We ran HSE06 hybrid DFT on B6NP5 (Pmm2) (-3% biaxial strain in the (001) plane) and found that its distance from boron to the furthest atom in its first coordination sphere is 1.943 Å and its εzz (z normal to the (001) plane) is 1.336 %.